Simulation summary

[ωB97M-V//ωB97X-D3(BJ)] gaseous BF2Cl, name: chlorodifluoroborane: Cl 3p share of the orbital emptied by vertical ionization = 90 %, F 2p share of the orbital emptied by vertical ionization = 7 %, root-mean-square radius of the orbital emptied by vertical ionization = 1.3 Å
[ωB97M-V//ωB97X-D3(BJ)] gaseous InHFCl, name: chlorofluorohydridoindium: Cl 3p share of the orbital emptied by vertical ionization = 86 %, H 1s share of the orbital emptied by vertical ionization = 7 %, F 2p share of the orbital emptied by vertical ionization = 4 %, root-mean-square radius of the orbital emptied by vertical ionization = 1.6 Å
[ωB97M-V//ωB97X-D3(BJ)] gaseous PF2Cl, name: chlorodifluorophosphine: Cl 3p share of the orbital emptied by vertical ionization = 32 %, P 3p share of the orbital emptied by vertical ionization = 26 %, P 3s share of the orbital emptied by vertical ionization = 24 %, F 2p share of the orbital emptied by vertical ionization = 16 %, root-mean-square radius of the orbital emptied by vertical ionization = 1.7 Å
[ωB97M-V//ωB97X-D3(BJ)] gaseous GeHF2Cl, name: chlorodifluorogermane: Cl 3p share of the orbital emptied by vertical ionization = 87 %, H 1s share of the orbital emptied by vertical ionization = 7 %, root-mean-square radius of the orbital emptied by vertical ionization = 1.4 Å
[ωB97M-V//ωB97X-D3(BJ)] gaseous AlFCl2, name: dichlorofluoroaluminium: Cl 3p share of the orbital emptied by vertical ionization = 97 %, root-mean-square radius of the orbital emptied by vertical ionization = 2.1 Å
[ωB97M-V//ωB97X-D3(BJ)] gaseous GeH2FCl, name: chlorofluorogermane: Cl 3p share of the orbital emptied by vertical ionization = 72 %, H 1s share of the orbital emptied by vertical ionization = 22 %, root-mean-square radius of the orbital emptied by vertical ionization = 1.7 Å
[ωB97M-V//ωB97X-D3(BJ)] gaseous NbCl5(OH2), name: aquapentachloroniobium: Cl 3p share of the orbital emptied by vertical ionization = 100 %, root-mean-square radius of the orbital emptied by vertical ionization = 2.3 Å
[ωB97M-V//ωB97X-D3(BJ)] gaseous CoOCl, name: chlorooxocobalt (remark: spin-contaminated): Cl 3p share of the orbital emptied by vertical ionization = 82 %, Co 3d share of the orbital emptied by vertical ionization = 14 %, root-mean-square radius of the orbital emptied by vertical ionization = 1.4 Å
[ωB97M-V//ωB97X-D3(BJ)] gaseous InH2Cl, name: chlorodihydridoindium: Cl 3p share of the orbital emptied by vertical ionization = 67 %, H 1s share of the orbital emptied by vertical ionization = 28 %, root-mean-square radius of the orbital emptied by vertical ionization = 1.9 Å
[ωB97M-V//ωB97X-D3(BJ)] gaseous HfCl4(PH3), name: tetrachloro(phosphine)hafnium: Cl 3p share of the orbital emptied by vertical ionization = 55 %, P 3p share of the orbital emptied by vertical ionization = 31 %, P 3s share of the orbital emptied by vertical ionization = 7 %, H 1s share of the orbital emptied by vertical ionization = 4 %, root-mean-square radius of the orbital emptied by vertical ionization = 2.5 Å
[ωB97M-V//ωB97X-D3(BJ)] gaseous SnCl2(py), name: dichloro(pyridine)tin: Cl 3p share of the orbital emptied by vertical ionization = 37 %, Sn 5s share of the orbital emptied by vertical ionization = 31 %, Sn 5p share of the orbital emptied by vertical ionization = 24 %, root-mean-square radius of the orbital emptied by vertical ionization = 2.1 Å
[ωB97M-V//ωB97X-D3(BJ)] gaseous Ge(SiCl3)Cl3, name: trichloro(trichlorosilyl)germane: Cl 3p share of the orbital emptied by vertical ionization = 72 %, Ge 4p share of the orbital emptied by vertical ionization = 8 %, Si 3p share of the orbital emptied by vertical ionization = 8 %, share of the orbital emptied by vertical ionization that lies outside the free atoms' occupied shells = 5 %, root-mean-square radius of the orbital emptied by vertical ionization = 2.5 Å
[ωB97M-V//ωB97X-D3(BJ)] gaseous ZnCl2(NCMe), name: (acetonitrile)dichlorozinc: Cl 3p share of the orbital emptied by vertical ionization = 97 %, root-mean-square radius of the orbital emptied by vertical ionization = 2.3 Å
[ωB97M-V//ωB97X-D3(BJ)] gaseous MgFCl, name: chlorofluoromagnesium: Cl 3p share of the orbital emptied by vertical ionization = 98 %, root-mean-square radius of the orbital emptied by vertical ionization = 1.2 Å
[ωB97M-V//ωB97X-D3(BJ)] gaseous SnCl2(AsH3), name: (arsine)dichlorotin: Cl 3p share of the orbital emptied by vertical ionization = 36 %, Sn 5s share of the orbital emptied by vertical ionization = 30 %, Sn 5p share of the orbital emptied by vertical ionization = 21 %, As 4p share of the orbital emptied by vertical ionization = 7 %, root-mean-square radius of the orbital emptied by vertical ionization = 2.2 Å
[ωB97M-V//ωB97X-D3(BJ)] gaseous AgCl(PH3), name: chloro(phosphine)silver: Cl 3p share of the orbital emptied by vertical ionization = 91 %, Ag 4d share of the orbital emptied by vertical ionization = 7 %, root-mean-square radius of the orbital emptied by vertical ionization = 1.4 Å
[ωB97M-V//ωB97X-D3(BJ)] gaseous NiCl2(py), name: dichloro(pyridine)nickel: Cl 3p share of the orbital emptied by vertical ionization = 66 %, Ni 3d share of the orbital emptied by vertical ionization = 33 %, root-mean-square radius of the orbital emptied by vertical ionization = 2.0 Å
[ωB97M-V//ωB97X-D3(BJ)] gaseous MoCl6, name: molybdenum hexachloride: Cl 3p share of the orbital emptied by vertical ionization = 100 %, root-mean-square radius of the orbital emptied by vertical ionization = 2.2 Å
[ωB97M-V//ωB97X-D3(BJ)] gaseous GeCl2(NH3), name: amminedichlorogermanium: Cl 3p share of the orbital emptied by vertical ionization = 43 %, Ge 4s share of the orbital emptied by vertical ionization = 28 %, Ge 4p share of the orbital emptied by vertical ionization = 22 %, root-mean-square radius of the orbital emptied by vertical ionization = 2.0 Å
[ωB97M-V//ωB97X-D3(BJ)] gaseous CH3CCl3, name: 1,1,1-trichloroethane: Cl 3p share of the orbital emptied by vertical ionization = 100 %, root-mean-square radius of the orbital emptied by vertical ionization = 2.0 Å
[ωB97M-V//ωB97X-D3(BJ)] gaseous WOCl4(OMe2), name: tetrachloro(dimethyl ether)oxotungsten: Cl 3p share of the orbital emptied by vertical ionization = 100 %, root-mean-square radius of the orbital emptied by vertical ionization = 2.4 Å
[ωB97M-V//ωB97X-D3(BJ)] gaseous ZnCl2(PH3), name: dichloro(phosphine)zinc: Cl 3p share of the orbital emptied by vertical ionization = 67 %, P 3p share of the orbital emptied by vertical ionization = 20 %, P 3s share of the orbital emptied by vertical ionization = 5 %, Zn 3d share of the orbital emptied by vertical ionization = 4 %, root-mean-square radius of the orbital emptied by vertical ionization = 2.4 Å
[ωB97M-V//ωB97X-D3(BJ)] gaseous Ru(allyl)Cl(CO)3, name: (allyl)tricarbonylchlororuthenium: Cl 3p share of the orbital emptied by vertical ionization = 53 %, Ru 4d share of the orbital emptied by vertical ionization = 21 %, C 2p share of the orbital emptied by vertical ionization = 19 %, root-mean-square radius of the orbital emptied by vertical ionization = 1.9 Å
[ωB97M-V//ωB97X-D3(BJ)] gaseous Al(SiCl3)Cl2, name: dichloro(trichlorosilyl)aluminium: Cl 3p share of the orbital emptied by vertical ionization = 62 %, Si 3p share of the orbital emptied by vertical ionization = 13 %, Al 3s share of the orbital emptied by vertical ionization = 7 %, Al 3p share of the orbital emptied by vertical ionization = 6 %, Si 3s share of the orbital emptied by vertical ionization = 6 %, share of the orbital emptied by vertical ionization that lies outside the free atoms' occupied shells = 6 %